Simulation summary

At the r²SCAN+rVV10 level, C7H6N4S (P-1) shows an electron effective mass at 7° from the normal to the bc plane of 4.6 m_0 and an effective mass of electrons at an angle of 4° to [01−1] of 13 m_0.
At the DFT-r2SCAN level, Eu2BN2Br (R-3m, no. 166) shows a me* (∥ ab) of 0.47 m_0 and an electron effective mass along c of 0.76 m_0.
At the DFT-r2SCAN level, CuMgP2O7 (C2) shows an electron effective mass along b of 15 m_0 and an effective mass of electrons at an angle of 17° to [101] of 16 m_0.
At the r²SCAN+rVV10 level, Rb3Ta2AsS11 (Cc) shows an effective mass of electrons at an angle of 9° to [10−1] of 0.98 m_0, an effective mass of electrons at an angle of 14° to [101] of 3.7 m_0 and an electron effective mass along b of 8.3 m_0.
According to r²SCAN+rVV10, C10H10ClNO3 (P2_1, no. 4) has an electron effective mass me* along the a direction of 2.1 m_0 and an electron effective mass along b of 4.5 m_0.
According to r²SCAN+rVV10, C8H20N2O2S (C2/c, no. 15) has an effective mass mn* for electrons 2° away from the a axis of 0.96 m_0, an electron effective mass along b of 1.6 m_0 and an effective electron mass at 2° to the ab-plane normal of 2.9 m_0.
According to r²SCAN+rVV10, C18H14BrN3O2 (P-1, no. 2) has an effective mass of electrons at an angle of 12° to [1−10] of 3.5 m_0, an effective electron mass at 18° to the ab-plane normal of 17 m_0 and an effective mass of electrons at an angle of 24° to [110] of 42 m_0.
According to r²SCAN+rVV10, Ba4Nd2Cd3Se10 (Cmc21) has an electron effective mass me* along the a direction of 0.29 m_0, an electron effective mass along c of 0.51 m_0 and an electron effective mass along b of 1.3 m_0.
At the DFT-r2SCAN level, Na4Dy3PuS8 (R-3m) shows a me* (∥ ab) of 5.5 m_0.
At the r²SCAN+rVV10 level, C7H12Cl3NO4S (P-1, no. 2) shows an effective mass mn* for electrons 2° away from the a axis of 1.5 m_0 and an electron effective mass me* at 4° from c of 5.1 m_0.
At the DFT-r2SCAN level, LaAg2InF8 (P2/m) shows an effective electron mass at 9° to the ab-plane normal of 0.50 m_0, an effective mass mn* for electrons 9° away from the a axis of 0.54 m_0 and an electron effective mass along b of 0.62 m_0.
At the r²SCAN+rVV10 level, C14H14ClNO5 (P2_1, no. 4) shows an electron effective mass along b of 6.2 m_0.